1. PbRe2O6 (space group P-31m): DFT-HSE06 (remark: doubtful) computed band gap 0.2 eV
2. 1T-ZrS$_{2}$: HSEsol computed band gap 1.6 eV; vs expt.: band gap 1.68 eV (n-type)
3. scandium indium nitride (ScIn$_{2}$N$_{3}$) (space group Imm2): MS2 computed band gap 1.1 eV
4. In$_{3}$GaP$_{3}$Sb (space group R3m), -3% axial strain in the [1$\bar{1}$00] direction: PBE0 computed band gap 1.2 eV
5. ScMn2Si2 (space group I4/mmm): HISS computed band gap 0.0 eV
6. strontium fluoride (SrF$_{2}$) (space group P4$_{2}$/mnm): optB88-vdW computed band gap 6.3 eV
7. SrCd2F6 (space group P-31m): DFT-PBEsol computed band gap 4.0 eV
8. Ca$_{2}$Zn$_{3}$SSe$_{4}$ (space group R3m): DFT-HSE06 computed band gap 2.5 eV
9. HfSnO4 (space group Cmmm), -1.5% biaxial strain in the (100) plane: DFT-HSE06 computed band gap 4.3 eV
10. GaPSSe$_{3}$ (space group P1): DFT-HSE06 computed band gap 2.6 eV
11. Ca2Co2BSi (space group Immm): HISS computed band gap 0.0 eV
12. Mg$_{3}$Cd$_{3}$Se$_{5}$Te (space group P3m1), uniaxial strain ∥ [0001]: -2.4%, transverse dimensions constant: DD-RSH-CAM computed band gap 2.0 eV
13. Ga$_{5}$NP$_{4}$ (space group Imm2): B3LYP computed band gap 1.5 eV
14. Sn3Ge2Si3 (space group P3m1), at 1.5 GPa: HISS computed band gap 0.0 eV
15. corundum-type In$_{2}$O$_{3}$ (space group R$\bar{3}$c), biaxial ε$_{∥}$ = +0.75%, (11$\bar{2}$0) plane: DFT-HSE06 computed band gap 2.7 eV; vs expt.: unstrained In2O3 (corundum (α), R-3c): optical gap 3.7 eV
16. hafnium titanium antimonide (HfTiSb) (space group P4/nmm): HSE12s computed band gap 0.0 eV
17. BaMgOPo (space group P6$_{3}$mc), +3% equibiaxial strain in (0001), other strain components zero: HISS+SOC computed band gap 2.0 eV
18. Sr$_{3}$Se$_{2}$Te (space group P$\bar{3}$m1): N12 computed band gap 1.7 eV
19. HgZn2STe2 (space group I-4m2): r2SCAN+D3(BJ) computed band gap 0.6 eV
20. MgP$_{2}$O$_{6}$ (space group P$\bar{3}$1m), fixed MgAs$_{2}$O$_{6}$ cell: DFT-HSE06 computed band gap 5.9 eV
21. intermetallic Zr$_{2}$CrPt (space group Cmmm): DFT-HSE06 computed band gap 0.0 eV
22. BeZn$_{4}$S$_{4}$Te (space group R3m), -1.2% axial strain in the [11$\bar{2}$0] direction: HISS computed band gap 1.5 eV
23. Au2AgNiIn2 (space group C2), +2% biaxial strain in the (010) plane: r2SCAN+SOC computed band gap 0.0 eV
24. zirconium tin oxide (ZrSn$_{2}$O$_{6}$) (space group P$\bar{3}$1m): DD-RSH-CAM computed band gap 6.3 eV
25. strontium calcium magnesium telluride (SrCaMgTe$_{3}$) (space group C2/c): AK13 computed band gap 3.1 eV
26. tantalum molybdenum nitride (TaMoN) (space group P4/nmm): vdW-DF2 computed band gap 0.0 eV
27. intermetallic ScZrRuFe (space group F$\bar{4}$3m), biaxial ε$_{∥}$ = -2.25%, (001) plane: DFT-HSE06 computed band gap 0.0 eV
28. intermetallic Nb$_{2}$Au (space group P4/nmm): DFT-HSE06 computed band gap 0.0 eV
29. Cu2ZnCl4 (space group P-42m), on the lattice of Cu2ZnBr4: DD-RSH-CAM computed band gap 5.5 eV
30. intermetallic LuMo$_{5}$ (space group P4/mmm), +0.5% axial strain in the [100] direction: HSE12+SOC computed band gap 0.0 eV
31. InAl$_{5}$AsSb$_{5}$ (space group P3m1), at a pressure of 1.5 GPa: rSCAN computed band gap 0.9 eV
32. RbAuSeO$_{2}$ (space group C2/c): DD-RSH-CAM computed band gap 3.4 eV